Calculations on the complex formed by a B substitutional on Si and a B substitutional on Si in 4H-SiC (4H polytype, charge -1, spin 1/2, on the hexagonal site of Si and the hexagonal site of Si, about C1 symmetry, nucleus: C with 1 B at 1.67 Å and 2 Si at 1.87 Å, with the most spin) with r2SCAN on HSE06 geometries (remark: in a test radical the isotropic part was over 25% off the all-electron value) yield a ¹³C Fermi contact term a of 117 MHz and a ¹³C anisotropic hyperfine parameter b (A∥ = a + 2b) of 54.2 MHz.